formula; case; theory; remark; +2/0 trap level above the ZnO valence band edge [eV]
near-interface oxygen vacancy in the a-Al2O3/ZnO(11-20) stack; 0.5 angstroms inside the ZnO from interface 1; DFT-HSE06; "one site in one model; this method missed its lab check"; 2.12